First-principles data

hybrid DFT (HSE06) run on BaMg₄Ga₂Pb (P4/mmm, tetragonal) (remark: without LO-TO splitting) finished: top zone-centre optical mode = 235 1/cm
DFT (r2SCAN) run on Li₂CaO₂ (P-3m1, trigonal) finished: mass density = 2.731 g/cm³, mean nearest-neighbour distance = 2.031 Å, a = 3.331 Å, lattice parameter c = 5.438 Å, mean bond length between the Li site and its 3 nearest neighbours = 2.010 Å
DFT (PBEsol) run on Nb₂VMo (Fm-3m, cubic) finished: lowest optical-branch frequency at the BZ center (negative for an imaginary mode) = 209.2 1/cm, EPC constant λ = 0.666, average distance an electron travels between collisions at 300 K = 4.745 nm
GFN1-xTB (tight binding) run on ZrMoS4 (Pm) (remark: doubtful: it relaxed to a cell whose proportions differ from the given one's by over 8%) finished: bulk modulus B0 = 51 GPa
DFT (LDA) run on KScCdF₆ (P312, trigonal) finished: average volume per atom = 15.8 Å³ per atom
r2SCAN+D4+SOC run on KMg₂Cd₂P₃ (R-3m, rhombohedral) finished: average volume per atom = 23.5 Å³ per atom
HISS run on CuBC4N4 (P-43m), -0.8% biaxial strain in the (001) plane finished: computed energy band gap = 5.47 eV
MACE-MPA-0+D3(BJ) (machine-learned potential) run on GdAgTe2 (P-421m) finished: average volume per atom = 28.6 Å³ per atom